Simulation summary

| formula | symmetry | case | method | remark | result | experiment |
|---|---|---|---|---|---|---|
| Hf2GeSiO8 | #119 | - | HSE06 hybrid DFT | - | computed minimum direct band gap 6.785 eV | - |
| Ni3PdCo3Fe | #115 | under uniaxial strain of +2.4% in the [001] direction | DFT-LDA | - | total magnetic moment per atom 1.20 μB per atom | - |
| In2Ga2N3Sb | Pm | - | PBE+D3(BJ) | doubtful: it includes the strain energy of another functional's geometry | E_f 0.02 eV/atom | - |
| CuPt-ordered InAlP2 | R3m | - | GGA-PBEsol | - | E_f -0.37 eV/atom | - |
| tin dibromide (SnBr2) | #62 | (001)-plane biaxial strain: -3.6% | HSE06@PBE | - | computed minimum direct band gap 2.965 eV | unstrained SnBr2 (Pnma): band gap = 3.4 eV |
| H4MnO2Br2 | #12 | under uniaxial strain of +3% in the [010] direction | HSE06 hybrid DFT | not the ground state | largest atomic spin magnetic moment 4.587 Bohr magnetons | - |
| HfBa2Si2O8 | #100 | - | r²SCAN+rVV10 | - | average electron effective mass 0.50 m_0 | - |
| BaMnIrAs2 | I-4m2 | - | GGA-PBE | - | volume 21.5 Å^3/atom | - |
| GeWO5 | I4mm | at 8 GPa | GGA-PBE | - | volume 15.6 Å^3/atom | - |
| In2PAs | #25 | (001)-plane biaxial strain: +1.5% | GFN1-xTB (tight binding) | - | strain energy Es 2.196 meV/atom; ⟨σ∥⟩ (tension positive) 0.868 GPa | - |
| BaCs2Si4 | #46 | - | GGA-PBE | - | density ρ 3.396 g/cm³; mean nearest-neighbour distance 2.882 Å; a 10.71 Å; unit-cell edge length b 20.13 Å; c lattice constant 9.354 Å; mean radius of the first coordination shell around the cesium site 3.829 Å | - |
| hafnium titanate (HfTiO4) | #119 | (001)-plane biaxial strain: -0.8% | MACE-MPA-0 (machine-learned potential) | without LO-TO splitting | top zone-centre optical mode 628 cm^-1 | - |